First-principles data

interstitial N at the coincident interface between θ-phase CuAl2(001) with Al termination and WC-prototype TaN(0001) with Ta termination, one solute atom per 1.08 nm², with TaN strained 0.1% and -3.7% to fit a 3:15 surface-cell match at 15° rotation; RPBE (remark: not checked against measurements; an idealized interface, with no sites tried inside the TaN); energy of the solute at its most stable segregation site minus that at an interstitial site in bulk CuAl2 -0.49 eV